- Ti2CF2 (space group P-3m1, trigonal): rVV10 volume 11 Å³ per atom
- intermetallic ScMn2Ga4 (space group I4/mmm, tetragonal): MACE-MPA-0 (machine-learned potential) volume 15 Å³ per atom